{"compound": "amorphous InGaZnO₄ generated with a cooling rate of 270 K/ps", "system": "In atom (bonded to 6 O; 3.09 Å from the defect) at interstitial H (charge -1; as H on metal; nearest metals Ga at 1.6 Å, Zn at 2.3 Å, Zn at 2.5 Å, In at 3.1 Å and Ga at 3.1 Å)", "method": "r2SCAN meta-GGA", "remark": "such values missed their lab check, which had only other elements; a learned potential made the glass; usually not the lowest form at this charge", "C_Q(¹¹⁵In) [MHz]": 362, "EFG tensor asymmetry": 0.61}